Computed values

copper dialuminide in I4/mcm, diffusion of interstitial helium, along [001], the fastest diffusion direction; r2SCAN + harmonic transition-state theory (remark: not checked against measurements; most of the impurity would be trapped at vacancies, so a measured diffusivity would be lower); log10 of the diffusion coefficient in m²/s at 100 °C -14.4; log10 of the diffusion coefficient in m²/s at 400 °C -10.8; log10 of the diffusion coefficient in m²/s at 800 °C -9.1; effective activation energy of diffusivity, −k_B d(ln D)/d(1/T), at 400 °C 0.60 eV; log₁₀ of the diffusivity prefactor in m²/s at 400 °C -6.3
As in place of one Ti atom 0.6 Å below the Si/Ti-terminated C54-TiSi2(131) surface, axes a < b < c, As relaxes off the site; rev-vdW-DF2 (remark: metastable, as the impurity lies lower away from the site); height of As relative to the top atomic plane of the clean surface 1.22 Å; off-site relaxation distance of arsenic 2.00 Å; shortest As–Si distance 2.43 Å; shortest As–Ti distance 2.60 Å; As Bader charge -0.54 e; maximum host-atom displacement 0.42 Å
bare Mo(110) vs. a-SiO2 (4.1 OH/nm²), initial uptake of MoCl5 after the inhibitor benzenethiol (100 Pa; a full layer wherever it stays), precursor gas at 10 Pa; transition-state theory on rev-vdW-DF2//r2SCAN+rVV10 (no better than guessing on published processes) (remark: this method missed its lab check on sticking probabilities; first steps on ideal surfaces, not a film's selectivity; one patch of a glass that a learned potential made; the slab has a lower form; this approach missed its lab check on selectivity; uptake on Mo(110) may be too high; uptake on SiO2 may be too low); log10 of the uptake selectivity for Mo(110) over SiO2 (ratio of rates) at 250 °C 2.0; log10 of the uptake selectivity for Mo(110) over SiO2 (ratio of rates) at 400 °C 2.5; log10 of the uptake selectivity for Mo(110) over SiO2 (ratio of rates) at 550 °C 2.8
a 4-atom Sn cluster on Ta(110), lowest form found, unreacted with the surface; GGA-PBEsol (remark: the same calculation in r2SCAN+rVV10 missed its lab check; the program warned about an electronic state); cluster binding energy per atom with respect to atoms in vacuum (> 0 if bound) 4.71 eV
H-terminated Si(110) (one H per top Si atom) with 1.6 HF per nm² adsorbed, 1.25 nm² surface cell; r2SCAN+rVV10 (remark: a rebuilt layer, which a real surface needn't reach); average Bader charge before modification on lifted surface Si bonded to 2 added F 0.67 e; average Bader atomic charge after the modification, for lifted surface Si bonded to 2 of the added F 2.25 e; mean Si–Si back-bond length before modification (intact bonds, lifted surface Si bonded to 2 added F) 2.344 Å; average length of the intact Si–Si back bonds after surface modification, for a lifted surface Si bonded to 2 added F 2.356 Å
YPt2In in P63/mmc, structure optimized with r2SCAN; r2SCAN + Boltzmann transport with a constant mean free path (remark: not checked against measurements); three-axis average of the transverse orbital MR at a field-mean free path product of 100 T nm 1.3 %; three-axis average of the transverse orbital MR at a field-mean free path product of 1000 T nm 36 %; orbital Δρ/ρ (B ∥ I, three-axis average, Bℓ = 100 T nm) 0.62 %; orbital Δρ/ρ (B ∥ I, three-axis average, Bℓ = 1000 T nm) 15 %
bond scission in CH3OH* yielding CH2OH* + H* on hexagonal MoSi2(10-11) terminated by Si atoms; optB88-vdW//rev-vdW-DF2 (remark: the same calculation in rev-vdW-DF2 missed its lab check); activation energy from the adsorbed reactant 1.48 eV; saddle-point energy with respect to the gaseous reactant 0.85 eV
Ga-substituted PtSi(011) (Si-terminated, one Si → Ga, site depth 1.9 Å), b < a < c setting; rev-vdW-DF2; height of Ga relative to the top atomic plane of the clean surface -1.93 Å; off-site relaxation distance of gallium 0.08 Å; shortest Ga–Pt distance 2.52 Å; shortest Ga–Si distance 2.76 Å; Ga Bader charge 0.67 e; maximum host-atom displacement 0.14 Å
C at the coincidence interface of Ir(111) with Ti-terminated TiN(111), one solute atom per 1.02 nm², matched at 16:13 surface cells, rotated by 13.9°, TiN strained by 0.8% and 0.8%; r²SCAN (remark: this method missed its lab check; an idealized interface, with no sites tried inside the TiN; the conductor would break within itself first); Rice-Wang change in work of separation per solute atom, solute on the TiN fracture surface (negative if embrittling) -0.43 eV; W_sep(segregated) − W_sep(clean) per unit area, solute on the TiN fracture surface -0.07 J/m^2
RhCl3 adsorbed on Rh(211); detailed balance with unit sticking on RPBE//rev-vdW-DF2 (remark: the same calculation in rev-vdW-DF2 missed its lab check on binding energies; some starts fell apart, so it may be short-lived); log10(k_des/s⁻¹) at 200 °C -26.3; log10(k_des/s⁻¹) at 300 °C -18.6; log10(k_des/s⁻¹) at 400 °C -13.2
3C-carborundum, nickel incorporated on the silicon sublattice; DD-RSH-CAM (remark: less sure for a partly filled d or f shell; this method missed its lab check); (0/+) CTL above the VBM 0.52 eV; (0/+) CTL below the CBM 1.93 eV; (-/0) CTL above the VBM 0.88 eV; (-/0) CTL below the CBM 1.56 eV; (2-/-) CTL above the VBM 2.08 eV; (2-/-) CTL below the CBM 0.36 eV
the aqueous cleavage of the Si-O bond of Si(OH)3-OCH3 (a cluster model of deposited SiO2) by HF2⁻, 3 further explicit waters, etchant at 1 mol/L, associative path; PBE0-D3(BJ)/SMD//B3LYP-D4 (remark: this method missed its lab check); ΔG(separated reactants → product complex) at 25 °C -6.8 kJ mol⁻¹
gas-phase reaction InH2Br → InH + HBr; ωB97M-V//PBE0-D3(BJ) (remark: not checked against measurements); ΔrH(298 K) 145.5 kJ mol⁻¹; reaction Gibbs free energy at 298 K and 1 bar 110 kJ mol⁻¹; reaction Gibbs free energy at 500 K and 1 bar 86 kJ mol⁻¹; reaction Gibbs free energy at 700 K and 1 bar 63 kJ mol⁻¹
adsorbed NH2 on the (111) surface of copper, surface cell area 0.9 nm²; RPBE//rev-vdW-DF2; adsorbate formation energy averaged over the layer, 1.1 nm⁻², with chemical potentials set by NH3(g) and H2(g) 0.58 eV; adsorbate formation energy averaged over the layer, 4.4 nm⁻², with chemical potentials set by NH3(g) and H2(g) 0.59 eV; adsorbate formation energy averaged over the layer, 6.7 nm⁻², with chemical potentials set by NH3(g) and H2(g) 0.62 eV; adsorbate formation energy averaged over the layer, 8.9 nm⁻², with chemical potentials set by NH3(g) and H2(g) 0.63 eV; adsorbate formation energy averaged over the layer, 11.1 nm⁻², with chemical potentials set by NH3(g) and H2(g) 0.96 eV; adsorbate formation energy averaged over the layer, 13.3 nm⁻², with chemical potentials set by NH3(g) and H2(g) 1.16 eV
methyl-terminated OSG (SiCOH) with Me/Si ≈ 0.67 (Si27C18O45H54 cell), reaction Si-CH3 + NH3 → Si-NH2 + CH4 of one molecule with one Si-CH3 bond, representative scissile bond of 1.84 Å, attacked Si center bearing 3 O and 1 C, departing C bearing 3 H and 1 Si, angled 109°, 111° and 113° from that bond; transition-state theory on r2SCAN+rVV10 (remark: not checked against measurements; the glass is a bond-switching model; no tunnelling or back reaction); log10 prefactor (s⁻¹, incl. ZPE term, 25 °C) 14.0; log₁₀ k (k in s⁻¹, from the reactant complex, 400 °C) -6.4; log10 per-bond rate (s⁻¹, equilibrated with 1 bar of gas, 400 °C) -10.9; log10 prefactor (s⁻¹, incl. ZPE term, 400 °C) 12.7; log₁₀ k (k in s⁻¹, from the reactant complex, 900 °C) 1.3; log10 per-bond rate (s⁻¹, equilibrated with 1 bar of gas, 900 °C) -3.6
gaseous RuO2H2, name: dihydridodioxoruthenium; ωB97M-V//ωB97X-D3(BJ) (remark: not checked against measurements; unsure, as CCSD(T) disagrees); vertical EA 1.65 eV; anion VDE 2.51 eV
gaseous NiF(OH), name: fluoro(hydroxo)nickel; CCSD(T)//ωB97X-D3(BJ) (remark: not checked against measurements); vertical IP 11.38 eV; adiabatic IE 11.19 eV; vertical EA 1.83 eV; EA (adiabatic) 1.98 eV; anion VDE 2.25 eV
wet-etch step in which aqueous H2O2 breaks the V-O bond of the V2O5 cluster model VO(OH)2-OVO(OH)2 while keeping its own O-O bond, extra explicit waters: 3, etchant: 1 M, path: new group binds to the metal first; ωB97M-V/C-PCM//B3LYP-D4 (remark: this method missed its lab check; includes the metal's uptake of water; the metal may hold too few waters; forms with a further bridge, which can be much lower, were left out); complexation free energy at 25 °C (reactant complex minus separated reactants) 40.4 kJ mol⁻¹; G_rel of the 1st TS (forming V–O bond, 25 °C, zero at separated reactants) 58.8 kJ mol⁻¹; free-energy difference at 25 °C (first intermediate, with the bond intact and a non-water entering group attached to the metal, minus separated reactants) 52.4 kJ mol⁻¹; ΔG(separated reactants → Int2) at 25 °C, with the bond still intact and a new ligand other than water on the metal 34.0 kJ mol⁻¹; Gibbs energy at 25 °C of the third activated complex (formation of the V–O bond and transfer of hydrogen) taking the separated reactants as zero 44.6 kJ mol⁻¹; Gibbs free energy of the third intermediate (bond intact, new non-water ligand on the metal) relative to the separated reactants at 25 °C 4.6 kJ mol⁻¹
atomic H adsorbed on Ru(0001) precovered with 1.9 chd per nm², 1.59 nm² cell, chd: 1,3-cyclohexadiene; RPBE//rev-vdW-DF2 (remark: the same calculation in rev-vdW-DF2 missed its lab check on clean surfaces); ΔE_form, H2(g) reference -0.51 eV
reaction of MoF6 gas with 6 Al(CH3)3 gas to form solid molybdenum, 6 Al(CH3)2F(g) and 3 C2H6(g); RPBE//rev-vdW-DF2 (remark: this method missed its lab check, putting depositions too far uphill); reaction energy without zero-point or thermal corrections -8.79 eV; Δ_rG at 200 °C, p_i = 1 bar for every gas -9.57 eV; Δ_rG at 300 °C, p_i = 1 bar for every gas -9.78 eV; Δ_rG at 400 °C, p_i = 1 bar for every gas -9.98 eV
polar orthorhombic (Pca21) Hf0.5Zr0.5O2 with Y on 6.25% of the cation sites and compensating vacancies on 1.56% of the O sites, (001) film at 0% biaxial strain, one quasi-random Hf15Zr15Y2O63 cell, uniform polarization reversal through the tetragonal structure; r2SCAN+rVV10; V_TS per cation 33.87 Å³; calculated bandgap energy (at the transition state) 4.23 eV
C in Fd-3m, F on C's site, charge -1, spin 1, about C3v symmetry, nucleus: C with 4 C at 1.54 to 1.55 Å, 2.51 Å from the atom with the most spin, mean of 3 alike; DD-PBE0 on HSE06 geometries; carbon-13 contact hyperfine coupling 7.10 MHz; anisotropic ¹³C HFC A_aniso (A∥ = A_iso + 2A_aniso) -0.71 MHz; N↑ − N↓ in the atom's Voronoi cell 0.013 electrons
monoclinic hafnium(IV) oxide, copper interstitial, charge 0, spin 1/2, about C1 symmetry, nucleus: O with 1 Cu at 1.96 Å and 3 Hf at 2.11 to 2.16 Å, 1.96 Å from the atom with the most spin; r2SCAN on HSE06 geometries (remark: this charge is never the stable one); ¹⁷O quadrupole coupling constant -2.04 MHz; N↑ − N↓ in the atom's Voronoi cell 0.070 electrons
Si dangling bond back-bonded to two N and one O near the Si4O5N2/Si(001) interface, 1.9 Å into the amorphous Si4O5N2 from interface 1, total charge 0, reaction: Si-H + NH3 → Si-NH2 + H2; HISS (remark: one path at one site in one model; an end point may not be fully relaxed; not checked against measurements); ΔE of the final state (reference: passivated site alone at q = 0 and free NH3) -0.22 eV